At the r2SCAN+SOC level, a neutral Se vacancy in BaAg2InSe4 (I-42m) (32-atom cell) shows a density of states within about 0.4 eV of the Fermi level of 0.215 states/eV per atom.

According to DFT (PBEsol), a neutral Au-on-Zn antisite (8-fold site) in Au3La2Zn6 (No. 157) (supercell size: 33 atoms, reference: pure elements) has a formation energy of -0.46 eV.